Computed values

Formula	Symmetry	Functional	Remark	Result
RbAg3Mg4Sb4	I4mm	MS-B86bl	-	density of states N(E) averaged over approximately EF ± 0.4 eV 0.219 states/eV per atom
Fe2Sb2O7	C2/m	rMS-RPBEl	not the ground state	density of states N(E) averaged over approximately EF ± 0.4 eV 0.331 states/eV per atom; spin polarisation of the electronic states near the Fermi level -84.61 %; maximum local spin moment 3.797 μB
CoNiB	Fmmm	LDA	-	density of states N(E) averaged over approximately EF ± 0.4 eV 1.035 states/eV per atom; spin polarisation of the electronic states near the Fermi level -10.53 %; maximum local spin moment 0.419 μB
Mg3ZnZr4Rh4	I4mm	r2SCAN+rVV10	-	density of states N(E) averaged over approximately EF ± 0.4 eV 0.577 states/eV per atom; ΔE_mix vs. P4/nmm MgZrRh and P4/nmm ZnZrRh 2.272 meV/atom